The reaction MoCl5 → MoCl4(CH3)* + Cl* (in which the surface's Si-C bond parts, with what it took from the surface in brackets) on noncrystalline SiO2 with a surface Si-CH3 concentration of 4.1 per nm² (surface cell area 1.45 nm²) was studied in optB88-vdW//r2SCAN+rVV10 (remark: r2SCAN+rVV10 missed its lab check on barriers; may include the release of crowding strain; one patch of a glass that a learned potential made; the slab may have a lower form), where its activation energy from the adsorbed state equals 2.21 eV and its energy of the transition state with respect to the separated reactants equals 1.50 eV. The reaction Br* + H* → HBr(g) (recombinative desorption) at the two atoms of one dimer (Si-Br and Si-H) on otherwise chlorine-terminated Si(001)-2×1 surface (cell area 2.36 nm²) was studied in r2SCAN+rVV10 (remark: this method missed its lab check on barriers; the saddle may be that of another motion), where its activation energy equals 2.60 eV, its reverse barrier from the adsorbed products equals 0.13 eV and its overall barrier for reaction and desorption, taken as the largest uphill energy difference from any earlier to any later state equals 3.11 eV. Within ωB97M-V//r2SCAN+rVV10, the reaction Si-H* + BCl3 → Si-Cl* + BHCl2 on Si0.5Ge0.5(100)-(2×1), with one H on each dimer atom (1.22 nm² cell) (remark: r2SCAN+rVV10 missed its lab check on barriers; one random arrangement of the alloy) is found to have an activation energy from the adsorbed state of 0.69 eV and an energy of the transition state with respect to the separated reactants of 0.33 eV. Within rev-vdW-DF2//r2SCAN+rVV10, the etch step (*N)2(*NH)GeF + HCl(g) → (*N)2GeClF···*NH2 (HCl adding across the Ge-N back bond (to *NH); Ge in place of the reacting Si atom) on NH2/NH-terminated β-Si3N4(0001) (6.0 NH2/nm², 6.0 NH/nm²) (cell area 1.50 nm²) (remark: r2SCAN+rVV10 missed its lab check on barriers; a higher saddle may lie on the way; a proton is already shared or passed in the adsorbed state) is found to have an activation barrier relative to the adsorbed reactants of 1.20 eV.